Zr6VAs2 (P-62m) by r2SCAN meta-GGA -> ΔE_f -0.66 eV per atom
Y₆Pt₂AsSe₃ (C2/m) by r2SCAN meta-GGA -> average volume of yttrium atoms by Bader partitioning 15.6 Å^3, average volume of platinum atoms by Bader partitioning 34.6 Å^3, average volume of arsenic atoms by Bader partitioning 33.1 Å^3, average volume of selenium atoms by Bader partitioning 32.9 Å^3
Ca₂RhAgN (P4/mmm) by r2SCAN meta-GGA (remark: metallic, and in good metals electrons carry most of the heat) -> electronic contribution to the thermal conductivity at room temperature (Wiedemann–Franz law) 88 W m⁻¹ K⁻¹, B/G ratio 1.87, compressional wave velocity 5.14 km/s, shear wave velocity 2.87 km/s, average sound velocity 3.20 km/s, Debye temperature θ_D 356 K, theoretical minimum κ_L 0.85 W m⁻¹ K⁻¹
RbLa(CO₃)₂ (C2/c) by r2SCAN meta-GGA -> E above hull 0.0 meV/atom, cohesive energy E_c 6.01 eV per atom, density 3.81 g/cm³
Ac₂NI₂Cl (Ibam) by HSE06 hybrid DFT -> calculated direct band gap 3.61 eV, calculated E_g (with SOC) 3.42 eV, calculated direct band gap with SOC 3.42 eV
Y₁₀In₃As₃ (P6̄2m) by r2SCAN meta-GGA -> indium electric field gradient (V_zz) 9.32 ×10²¹ V/m², indium electric field gradient (EFG) asymmetry parameter 0.10, magnitude of the In quadrupole coupling constant 174 MHz, highest In NQR frequency 29.0 MHz, arsenic electric field gradient (V_zz) 5.06 ×10²¹ V/m², arsenic electric field gradient (EFG) asymmetry parameter 0.43
TbNi₂B₂C (I4/mmm) by r2SCAN meta-GGA -> average Bader charge of Tb 1.75 e, average Bader charge of Ni -0.13 e, average Bader charge of B 0.48 e, average Bader charge of C -2.46 e
PtC₁₀N₂H₁₀Cl₄ (C2/m) by r2SCAN+rVV10 shifted to the HSE06 gap -> calculated absorption onset relative to the band gap 0.04 eV, direct optical absorption onset E_onset at 10 μm⁻¹ 4.22 eV, optical absorption coefficient for vertical transitions at a wavelength of 589 nm 1.1 per μm, ideal solar cell efficiency for a 0.5 μm thick absorber with direct absorption only 15.1 %